DFT results

r2SCAN+rVV10 gives cubic HfO<sub>2</sub>(110) on a CdZnTe<sub>2</sub>(112) [zincblende (110)] substrate a W<sub>sep</sub> of 0.80 J m-2, a shortest nearest-neighbour distance across the interface of 1.87 Å and an interface dipole of -1.70 eV. r2SCAN+rVV10 with HSE06 band edges gives SrO(001) (rock salt type) covered by Cu<sub>3</sub>Au(111) a barrier height Φ<sub>Bn</sub> of 2.70 eV. r2SCAN with HSE06 band edges gives a crystalline ZrAlN<sub>2</sub>/a-Al<sub>2</sub>O<sub>3</sub> stack (remark: a learned potential made the glass; doubtful) a barrier height Φ<sub>Bp</sub> of 5.348 eV. r2SCAN+rVV10 with HSE06 band edges predicts that Cmcm ZrSi(001) on F-43m SiC(110) (remark: this method failed a lab check: a barrier's change between two metals on one substrate) has a barrier height Φ<sub>Bn</sub> of 0.60 eV and a barrier height Φ<sub>Bp</sub> of 1.62 eV.